First-principles data

formula & space group & system & method & remark & density of states within about 0.4 eV of the Fermi level [states/eV per atom] \\
\hline
Se$_{5}$TeV$_{3}$ & Cm & - & rMS-RPBEl & - & 0.525 \\
Bi$_{2}$In$_{2}$Te$_{5}$ & P$\bar{3}$m1 & indium-site tin, 1/8 substitution & HSE06+D3(BJ) & doubtful & 0.296 \\
CaIn$_{6}$Pd$_{6}$ & C2/m & neutral palladium-site vacancy (site 1 of 2), 26-atom supercell & r²SCAN & - & 0.442 \\
AgNiTi & I4mm & nickel-site gold, 1/9 substitution & HSE06 & - & 0.296 \\